{"formula": "O-precovered Ru(0001) (11.8 O per nm²) with adsorbed NH2", "case": "1.02 nm² surface supercell", "xc": "optB88-vdW//rev-vdW-DF2", "remark": "the same calculation in rev-vdW-DF2 missed its lab check on clean surfaces", "formation energy w.r.t. NH3(g) + H2(g) [eV]": -0.19, "change in E_ads with respect to the pristine surface (positive = less strongly bound) [eV]": 0.55}
{"formula": "NH2NH on Cp-precovered Mo(110) (1.7 Cp/nm²)", "case": "1.75 nm² surface supercell", "xc": "rev-vdW-DF2", "remark": "this method missed its lab check on clean surfaces", "formation energy w.r.t. NH3(g) + H2(g) [eV]": -0.15}
{"formula": "substitutional N at the O site in low-density amorphous InGaZnO4 (ρ = 5.53 g/cm³)", "case": "original O coordination: 1 Ga at 1.83 Å, 2 Zn at 1.98 and 2.49 Å, 1 In at 2.16 Å, electron chemical potential at the CBM, referred to half a molecule each of N2 and O2", "xc": "HSE06", "remark": "a learned potential made the glass; not checked against measurements, and a related check on crystals missed; a single hole may be bound too weakly; one site in one model", "E_f (q = 0) [eV]": 4.55}
{"formula": "SiH2F adsorbed on Rh(111)", "xc": "r2SCAN+rVV10//rev-vdW-DF2", "remark": "the same calculation in rev-vdW-DF2 missed its lab check; some starts fell apart, so it may be short-lived; the slab's lower magnetic state isn't used", "formation energy relative to HF(g), SiH4(g) and H2(g) [eV]": -2.43}